Computed values

## GaAs (gallium arsenide), vacancy–silicon defect pair (V(Ga)–Si(Ga)), charge -1, spin 1/2, about C1 symmetry, nucleus: Ga with 4 As at 2.45 to 2.48 Å, 2.45 Å from the atom with the most spin
DD-PBE0 on HSE06 geometries results
net spin on the atom (in its Voronoi cell): 0.016 electrons

## cubic PtAl2 intermetallic (Fm-3m)
RPBE on rescaled r²SCAN geometries results
remark: not checked against measurements
bulk ballistic conductance per area at 300 K (along [100]): 0.899 ×10¹⁵ S/m²

## amorphous ternary oxide containing gallium and zinc in a mole ratio of 2 to 1, Ga atom (neighbours O at 1.81, 1.82, 1.86 and 1.88 Å; nearest metal Ga at 2.76 Å; 7.75 Å from the defect) at an O vacancy holding one H (charge 0; as H on metal; the missing O was bonded to 2 Ga and 1 Zn; nearest metals Ga at 1.8 Å, Ga at 1.8 Å, Zn at 2.2 Å, Ga at 3.0 Å and Zn at 3.1 Å)
r2SCAN results
remark: a learned potential made the glass; this form is never the stable one in HSE06
net s spin on the atom (in its PAW sphere): 0.002 electrons
net p spin on the atom (in its PAW sphere): 0.001 electrons
net d spin on the atom (in its PAW sphere): 0.001 electrons

## loss of one F atom from adsorbed AlCl3F to the Al/Ru-terminated RuAl(110) surface, leaving AlCl3* and F*
r²SCAN+rVV10//rev-vdW-DF2 results
remark: the same calculation in rev-vdW-DF2 missed its lab check; DFT didn't follow the whole path; the slab's lower magnetic state isn't used
activation barrier from the adsorbed reactant: 0.80 eV

## H-covered AlN(0001), neutral Sb atom on N's site, H on three of every four top atoms, 1.00 nm² cell
RPBE//r²SCAN+rVV10 results
remark: r2SCAN+rVV10 missed its lab check; includes a rearrangement of the surface
segregation energy from the sixth atomic layer to the fourth atomic layer (negative if favourable): -0.95 eV

## Si, nickel–selenium defect pair (Ni(i)–Se(Si)), charge 0, atom: Si with 3 Si at 2.33 to 2.35 Å and 1 Se at 2.48 Å, 2.5 Å from the defect
r²SCAN ΔSCF results
remark: such values missed their lab check; one k-point can split like atoms by about 0.3 eV; the frozen core may make Si's shifts 10 to 20% too large
core-level Si 2p binding-energy shift (relative to the perfect crystal): 0.28 eV
initial-state part of the Si 2p shift (relative to the perfect crystal): 0.62 eV
final-state (screening) part of the Si 2p shift (relative to the perfect crystal): -0.34 eV

## splitting of surface-bound NH into hydrogen and nitrogen adatoms on the (211) face of iridium already carrying 9.1 NH per square nanometer, supercell area of 1.09 nm²
r²SCAN+rVV10//rev-vdW-DF2 results
remark: the same calculation in rev-vdW-DF2 missed its lab check on clean surfaces' barriers; the layer rearranges into a higher form than its reference, and a lower one may exist; the barrier may be too high, as the path starts above the reactants' lowest state
reverse activation barrier from the separately adsorbed products: 0.94 eV

## the reaction AlCl3* → AlCl2* + Cl* on Al/Co-terminated CoAl(110) precovered with 6.6 Cl per nm², 0.91 nm² cell
r²SCAN+rVV10//rev-vdW-DF2 results
remark: the same calculation in rev-vdW-DF2 missed its lab check on clean surfaces' barriers; the saddle has no imaginary mode on a rigid slab; the energy of spin polarization is rev-vdW-DF2's; the layer rearranges into a higher form than its reference, and a lower one may exist; any barrier to entering the layer is left out; the slab's lower magnetic state isn't used
energy of the transition state relative to the gas-phase reactant: -0.24 eV

## third transition state in the aqueous cleavage of the Ti-O bond of Ti(OSiH3)2(OH)-OSiH3 (a cluster model of a silicate of Ti) by HF, 3 further explicit waters, etchant at 1 mol/L, a path on which the metal first binds the new group; at this point: Ti-O breaks
B3LYP-D4/C-PCM results
Ti-O distance (bond to the leaving group): 3.224 Å
magnitude of the imaginary frequency: 49 cm-1

## a bilayer of MoSSe (S-Mo-Se from the bottom) on MoSSe (Se-Mo-S from the bottom) in AbA BcB stacking, at +4% biaxial strain, sites lettered from the bottom, anions in capitals
rev-vdW-DF2 with spin-orbit coupling results
remark: not checked against measurements
computed band gap: 0.22 eV

## gas-phase dissociative electron attachment e⁻ + InMe3(SMe2) → InMe2(SMe2)⁻ (as loosely held pieces) + CH3
CCSD(T)//ωB97X-D3(BJ) results
remark: not checked against measurements
thermochemical threshold energy at 0 K: 1.70 eV

## amorphous ternary oxide containing indium and zinc in a mole ratio of 1 to 5, O atom (neighbours Zn at 1.97 Å (which has 4 O), Zn at 1.99 Å (4 O), Zn at 2.01 Å (4 O), Zn at 2.03 Å (4 O)), pristine, quenched model 3, 1 eV broadening, energies calibrated against the measured ZnO peak
r²SCAN with half a core hole results
remark: not checked against measurements; a learned potential made the glass
peak cross-section of the O K-edge absorption (1st of 2 peaks): 0.81 Mb
peak cross-section of the O K-edge absorption (2nd of 2 peaks): 1.75 Mb